Simulation summary

compound	symmetry	system	method	remark	result
HfCo4Ga3	P4/mmm	W substituting for Hf, 1 in 4	r2SCAN	doubtful: two programs disagree under PBEsol	substitution energy 0.29 eV
Ta4Ni3PtSi4	P-43m	-	r2SCAN	-	density 10.71 g/cm³; mean distance to the nearest neighbour 2.451 Å; lattice constant a 5.721 Å; mean distance from Pt to its 8 nearest neighbours 2.569 Å; mean distance from Ni to its 8 nearest neighbours 2.449 Å